Calculated properties

1. Sc<sub>5</sub>Ge<sub>3</sub> (space group P6<sub>3</sub>/mcm, no. 193), r2SCAN structure: r2SCAN + Boltzmann transport with a constant mean free path (remark: this method missed its lab check) ordinary low-field Hall coefficient R<sub>H</sub> for B ∥ a at 295 K (negative for electrons) -4.89 ×10⁻¹⁰ m³/C, low-field ordinary Hall coeff. (295 K, B ∥ c, n-type negative) -9.07 ×10⁻¹⁰ m³/C, ordinary Hall effect (OHE) coefficient averaged over orientations at 295 K (weak field, negative for electrons) -6.28 ×10⁻¹⁰ m³/C
2. Al<sub>4</sub>Mo (space group Cm, no. 8), r2SCAN structure, axes c < a < b: PBEsol + Boltzmann transport with a constant mean free path (remark: the same calculation in r2SCAN missed its lab check; the mean Hall coefficient's sign depends on the scattering that is assumed; so anisotropic that a polycrystal's value can lie far from the mean) ordinary Hall effect (OHE) coefficient averaged over orientations at 295 K (weak field, negative for electrons) 6.31 ×10⁻¹⁰ m³/C
3. RhTe<sub>2</sub> (space group Pa-3, no. 205), r2SCAN structure: r2SCAN with spin–orbit coupling + Boltzmann transport with a constant relaxation time (remark: the same calculation in r2SCAN missed its lab check on Hall coefficients for a constant mean free path) 295 K ordinary Hall coeff. (low field, − for electrons, + for holes) -3.69 ×10⁻¹⁰ m³/C
4. Ta<sub>3</sub>B<sub>2</sub> (space group P4/mbm, no. 127), r2SCAN structure: PBEsol + Boltzmann transport with a constant mean free path (remark: the same calculation in r2SCAN missed its lab check) ordinary low-field Hall coefficient R<sub>H</sub> for B ∥ a at 295 K (negative for electrons) 2.92 ×10⁻¹⁰ m³/C, low-field ordinary Hall coeff. (295 K, B ∥ c, n-type negative) 2.04 ×10⁻¹⁰ m³/C, ordinary Hall effect (OHE) coefficient averaged over orientations at 295 K (weak field, negative for electrons) 2.63 ×10⁻¹⁰ m³/C
5. Zr5Sn3C (space group P63/mcm), r2SCAN structure: r2SCAN + Boltzmann transport with a constant relaxation time (remark: this method missed its lab check on Hall coefficients for a constant mean free path; so anisotropic that a polycrystal's value can lie far from the mean) ordinary low-field Hall coefficient R<sub>H</sub> for B ∥ a at 295 K (negative for electrons) -5.58 ×10⁻¹⁰ m³/C, low-field ordinary Hall coeff. (295 K, B ∥ c, n-type negative) -10.0 ×10⁻¹⁰ m³/C, ordinary Hall effect (OHE) coefficient averaged over orientations at 295 K (weak field, negative for electrons) -7.07 ×10⁻¹⁰ m³/C
6. Al<sub>3</sub>Hf<sub>3</sub>C<sub>5</sub> (space group P6<sub>3</sub>/mmc, no. 194), r2SCAN structure: r2SCAN + Boltzmann transport with a constant mean free path (remark: this method missed its lab check; so anisotropic that a polycrystal's value can lie far from the mean; numerically unsure, as it hardly conducts in one direction) ordinary low-field Hall coefficient R<sub>H</sub> for B ∥ a at 295 K (negative for electrons) -4.32 ×10⁻¹⁰ m³/C, low-field ordinary Hall coeff. (295 K, B ∥ c, n-type negative) -6.28 ×10⁻¹⁰ m³/C, ordinary Hall effect (OHE) coefficient averaged over orientations at 295 K (weak field, negative for electrons) -4.97 ×10⁻¹⁰ m³/C
7. Au<sub>2</sub>CaGe<sub>2</sub> (space group I4/mmm, no. 139), r2SCAN structure: PBEsol + Boltzmann transport with a constant relaxation time (remark: the same calculation in r2SCAN missed its lab check on Hall coefficients for a constant mean free path) ordinary low-field Hall coefficient R<sub>H</sub> for B ∥ a at 295 K (negative for electrons) 1.72 ×10⁻¹⁰ m³/C, low-field ordinary Hall coeff. (295 K, B ∥ c, n-type negative) -0.509 ×10⁻¹⁰ m³/C, ordinary Hall effect (OHE) coefficient averaged over orientations at 295 K (weak field, negative for electrons) 0.976 ×10⁻¹⁰ m³/C
8. AlAu<sub>2</sub>Zr<sub>3</sub> (space group Fd-3m, no. 227), r2SCAN structure: LAK + Boltzmann transport with a constant relaxation time (remark: the same calculation in r2SCAN missed its lab check on Hall coefficients for a constant mean free path) 295 K ordinary Hall coeff. (low field, − for electrons, + for holes) 16.2 ×10⁻¹⁰ m³/C
9. Ga<sub>2</sub>BaH<sub>2</sub> (space group P-3m1, no. 164), r2SCAN structure: PBEsol + Boltzmann transport with a constant relaxation time (remark: the same calculation in r2SCAN missed its lab check on Hall coefficients for a constant mean free path; the mean Hall coefficient's sign depends on the scattering that is assumed) ordinary low-field Hall coefficient R<sub>H</sub> for B ∥ a at 295 K (negative for electrons) -56.7 ×10⁻¹⁰ m³/C, low-field ordinary Hall coeff. (295 K, B ∥ c, n-type negative) 171 ×10⁻¹⁰ m³/C, ordinary Hall effect (OHE) coefficient averaged over orientations at 295 K (weak field, negative for electrons) 19.4 ×10⁻¹⁰ m³/C
10. L12 Al3Zr (space group Pm-3m), r2SCAN structure: PBEsol + Boltzmann transport with a constant mean free path (remark: the same calculation in r2SCAN missed its lab check) 295 K ordinary Hall coeff. (low field, − for electrons, + for holes) -2.42 ×10⁻¹⁰ m³/C
11. Cu<sub>4</sub>KSe<sub>3</sub> (space group P4/mmm, no. 123), r2SCAN structure: r2SCAN + Boltzmann transport with a constant relaxation time (remark: this method missed its lab check on Hall coefficients for a constant mean free path; so anisotropic that a polycrystal's value can lie far from the mean) ordinary low-field Hall coefficient R<sub>H</sub> for B ∥ a at 295 K (negative for electrons) 11.3 ×10⁻¹⁰ m³/C, low-field ordinary Hall coeff. (295 K, B ∥ c, n-type negative) 2.63 ×10⁻¹⁰ m³/C, ordinary Hall effect (OHE) coefficient averaged over orientations at 295 K (weak field, negative for electrons) 8.41 ×10⁻¹⁰ m³/C
12. Ti<sub>6</sub>Ge<sub>5</sub> (space group Ibam, no. 72), r2SCAN structure, axes c < a < b: LAK + Boltzmann transport with a constant mean free path (remark: the same calculation in r2SCAN missed its lab check; the mean Hall coefficient's sign depends on the scattering that is assumed; so anisotropic that a polycrystal's value can lie far from the mean) ordinary low-field Hall coefficient R<sub>H</sub> for B ∥ a at 295 K (negative for electrons) 2.36 ×10⁻¹⁰ m³/C, ordinary Hall coefficient R<sub>0</sub> at 295 K in a weak field parallel to b (negative for electron-like carriers) -0.138 ×10⁻¹⁰ m³/C, low-field ordinary Hall coeff. (295 K, B ∥ c, n-type negative) -3.67 ×10⁻¹⁰ m³/C, ordinary Hall effect (OHE) coefficient averaged over orientations at 295 K (weak field, negative for electrons) -0.483 ×10⁻¹⁰ m³/C
13. A15 GaNb<sub>3</sub> (space group Pm-3n, no. 223), r2SCAN structure: r2SCAN + Boltzmann transport with a constant mean free path (remark: this method missed its lab check; the lattice has imaginary phonons at 295 K in one or more functionals; the mean Hall coefficient's sign depends on the scattering that is assumed; the bands' parts of the mean Hall coefficient nearly cancel, so unequal scattering could change even its sign) 295 K ordinary Hall coeff. (low field, − for electrons, + for holes) -0.894 ×10⁻¹⁰ m³/C
14. Ni<sub>2</sub>Ge (space group P6<sub>3</sub>/mmc, no. 194), r2SCAN structure: PBEsol + Boltzmann transport with a constant relaxation time (remark: the same calculation in r2SCAN missed its lab check on Hall coefficients for a constant mean free path; the lattice has imaginary phonons at 295 K in one or more functionals) ordinary low-field Hall coefficient R<sub>H</sub> for B ∥ a at 295 K (negative for electrons) 0.343 ×10⁻¹⁰ m³/C, low-field ordinary Hall coeff. (295 K, B ∥ c, n-type negative) 1.80 ×10⁻¹⁰ m³/C, ordinary Hall effect (OHE) coefficient averaged over orientations at 295 K (weak field, negative for electrons) 0.830 ×10⁻¹⁰ m³/C
15. HfP<sub>2</sub> (space group Pnma, no. 62), r2SCAN structure, axes b < a < c: r2SCAN with spin–orbit coupling + Boltzmann transport with a constant mean free path (remark: the same calculation in r2SCAN missed its lab check; the mean Hall coefficient's sign depends on the scattering that is assumed; so anisotropic that a polycrystal's value can lie far from the mean) ordinary low-field Hall coefficient R<sub>H</sub> for B ∥ a at 295 K (negative for electrons) 35.4 ×10⁻¹⁰ m³/C, ordinary Hall coefficient R<sub>0</sub> at 295 K in a weak field parallel to b (negative for electron-like carriers) -44.6 ×10⁻¹⁰ m³/C, low-field ordinary Hall coeff. (295 K, B ∥ c, n-type negative) 2.02 ×10⁻¹⁰ m³/C, ordinary Hall effect (OHE) coefficient averaged over orientations at 295 K (weak field, negative for electrons) -2.38 ×10⁻¹⁰ m³/C
16. Ni<sub>2</sub>YB<sub>2</sub> (space group C2/c, no. 15), r2SCAN structure, axes b < c < a: r2SCAN with spin–orbit coupling + Boltzmann transport with a constant mean free path (remark: the same calculation in r2SCAN missed its lab check; so anisotropic that a polycrystal's value can lie far from the mean) ordinary Hall effect (OHE) coefficient averaged over orientations at 295 K (weak field, negative for electrons) 0.568 ×10⁻¹⁰ m³/C